DFT results

r2SCAN predicts that iridium-193 Mössbauer spectra of monoclinic La8IrSn2 [C2/m, no. 12] has a QS(Ir) of 4.07 mm/s, an Ir-site Vzz of 25.1 ×10²¹ V/m² and an EFG asymmetry parameter η at the Ir site of 0.55. HSE06+SOC gives electron carriers in rhombohedral ordered Mg0.2Cd0.8Te [R3m, no. 160] a maximum PF/τ at 300 K of 1.3 ×10¹⁰ W/(m K² s), a maximum PF/τ at 600 K of 3.6 ×10¹⁰ W/(m K² s) and a maximum PF/τ at 900 K of 6.3 ×10¹⁰ W/(m K² s). r2SCAN predicts that orthorhombic NbV2B4 [Immm, no. 71] has a width of the energy range where the principal components of Re ε differ in sign of 0.00 eV. r²SCAN+rVV10 predicts that Ti(0001) on SiO2(101) (α-cristobalite structure) (remark: this method failed its lab check) has an ideal work of separation of 1.71 J m-2, an interfacial work of adhesion (bounded above by 2γ of the metal) of 1.71 J m-2 and an equilibrium contact angle of 109 °. r2SCAN gives monoclinic ordered ZnSiAs1.5P0.5 [C2, no. 5] a root mean square displacement (RMSD) of Zn along the crystallographic a axis at 298 K of 0.100 angstrom, a Zn rms displacement from equilibrium along b, ⟨u_b²⟩^(1/2), at 298 K of 0.097 angstrom, an rms displacement of Zn along c at 298 K of 0.097 angstrom, a root mean square displacement (RMSD) of Si along the crystallographic a axis at 298 K of 0.079 angstrom, a Si rms displacement from equilibrium along b, ⟨u_b²⟩^(1/2), at 298 K of 0.081 angstrom and an rms displacement of Si along c at 298 K of 0.081 angstrom. r2SCAN predicts that c-BN (001) contacted by MoN has a γ_int of 1.74 J m-2. Experimentally, RuSe2 (Pa-3) has a band gap of 0.9 eV. r²SCAN+DMFT at 600 K with a fixed double counting, paramagnetic gives cubic ruthenium diselenide [Pa-3, no. 205] (geometry optimized with r2SCAN) a theoretical VBM–CBM gap of 0.90 eV. r²SCAN+rVV10 gives trigonal Te (10-10) deposited on c-BN (100) a minimum interfacial distance of 2.29 angstrom. r²SCAN+U gives Ni2InO4 [Fd-3m] a reflectivity at 450 nm of 10 %, a reflectivity at 550 nm of 7 %, a reflectivity at 633 nm of 33 % and a reflectivity at 650 nm of 51 %. r²SCAN+SOC predicts that monoclinic Mn2Rh3Ir2 [C2/m, no. 12] has a Mn orbital magnetic moment (spin quantization axis along [0.69 0 1]) of 0.054 μ_B, an Ir orbital magnetic moment (spin quantization axis along [0.69 0 1]) of -0.012 μ_B, a Mn orbital moment for magnetization along [3 0 −4] of 0.042 μ_B and an Ir orbital moment for magnetization along [3 0 −4] of 0.012 μ_B. r2SCAN predicts that cubic PtZr6Cl15 [Im-3m, no. 229] has a T_Curie of 18 K. r²SCAN with HSE06 band edges gives interstitial Hf in HfZrO4 [P-4m2] (remark: further charges may be stable) an Ec − ε(+/2+) of 1.68 eV. r²SCAN+rVV10 gives chalcopyrite MgGeP2 (001) deposited on tetragonal AlInP2 (001) [zincblende (100)], coincidence cell 2 an interface dipole Δ of -0.45 eV. r²SCAN+U+rVV10 gives triclinic NH4CoCl3 [P1, no. 1] a ΔE_hull of 1 meV per atom and a volumetric mass density of 2.46 g cm⁻³. r2SCAN gives iridium-193 Mössbauer spectra of orthorhombic CsIrWO6 [Imma, no. 74] a QS(Ir) of -5.11 mm/s, an Ir-site Vzz of -32.0 ×10²¹ V/m² and an EFG asymmetry parameter η at the Ir site of 0.47. r2SCAN gives tetragonal Sr2Pd3AuAl4 [P-4m2, no. 115] an Au-site Vzz of 17.3 ×10²¹ V/m² and an EFG asymmetry parameter η at the Au site of 0.00. r²SCAN with HSE06 band edges gives Ga2AsSb (001) contacted by NiSb2 (remark: this method failed its lab check) a barrier height ΦBn of 0.32 eV and a barrier height ΦBp of 0.09 eV. HSE06 gives AcRhSbO6 [P-31c] a theoretical direct gap Eg^dir of 1.90 eV. r²SCAN+rVV10 gives TaN (11-20) (P-62m) deposited on Heusler Co2MnSn (100) a contact potential of 0.83 eV. r²SCAN with HSE06 band edges predicts that a Cr interstitial in tetragonal AgBiCr2O8 [I-4, no. 82] (atomic chemical potentials pinned by the products of host decomposition) (remark: further charges may be stable; By its imaginary polar vibration the perfect crystal would distort at 0 K, and these numbers are for the undistorted form) has a midgap formation energy of 0.80 eV. r2SCAN gives hexagonal LaFe2Al9 [P6/mmm, no. 191] (remark: The state that began with all its spins parallel has lost its moments, and lies 15 meV per spin above this order in r2SCAN, which is far less than parallel spins do in the model. So its spins don't follow the model, and none of these values can be relied on) a maximum magnon velocity of 210 km/s. HSE06 predicts that the C interstitial in a-SiN1.333 (site-averaged) (remark: this method failed its lab check in oxides; a learned potential made the glass; only 3 of 6 sites gave a value) has an effective correlation energy U for charge state -1 of -0.22 eV. HSE06 gives a P monovacancy in monoclinic iridium diphosphide [P2_1/c, no. 14] (4e (0.34, 0.62, 0.13)) an ε(0/+) − Ev of 0.54 eV and an Ec − ε(0/+) of 0.62 eV. r2SCAN predicts that monoclinic HgHfGeO5 [C2/c, no. 15] has a Hg-site Vzz of -38.9 ×10²¹ V/m², an EFG asymmetry parameter η at the Hg site of 0.71, an abs(CQ) for Hg of 364 MHz, a highest Hg NQR frequency of 197 MHz, a Hf-site Vzz of 5.43 ×10²¹ V/m² and an EFG asymmetry parameter η at the Hf site of 0.86. r2SCAN gives η-AuSn4 [Ccce, no. 68] an Au-site Vzz of 4.41 ×10²¹ V/m², an EFG asymmetry parameter η at the Au site of 0.23, an abs(CQ) for Au of 58.3 MHz, a highest Au NQR frequency of 29.4 MHz, a Sn-site Vzz of 4.30 ×10²¹ V/m² and an EFG asymmetry parameter η at the Sn site of 0.77. r²SCAN+SOC predicts that orthorhombic ZnScCrS4 [Imma, no. 74] has a MAE/V of 0.026 MJ/m³ and a magnetocrystalline anisotropy energy of 0.022 meV per magnetic atom. r2SCAN predicts that tetragonal RuTaO4 [I4_1md, no. 109] has a T_Curie of 61 K, a mean-field ordering temperature of 107 K, a Weiss temperature θW of 107 K, a spin wave (SW) bandwidth WSW of 111 meV, a spin-wave stiffness coefficient of 89 meV Å² and an exchange stiffness coefficient of 0.53 pJ/m. r²SCAN+rVV10 gives monoclinic BaN [C2/m, no. 12] (temp. 300 K) a mode-heat-capacity-weighted average anharmonic linewidth as a percentage of frequency of 4.4. r²SCAN+rVV10 gives triclinic Pb2IrBr8 [P-1, no. 2] a theoretical band gap including spin-orbit coupling of 0.25 eV. HSE06 gives a P monovacancy in cubic Ag3Sn2Si3P6 [I-43m, no. 217] an ε(-/0) − Ev of 0.02 eV and an Ec − ε(-/0) of 0.49 eV. r²SCAN+SOC predicts that CrNi2 [I4/mmm] has an orbital moment μL of Cr for spins parallel to the c axis of -0.007 μ_B and a Cr orbital moment for magnetization along [1 −1 0] of 0.004 μ_B. r2SCAN predicts that orthorhombic Y3Sc3RhSi2 [Amm2, no. 38] has a magnetization M of 0.00 μ_B/atom.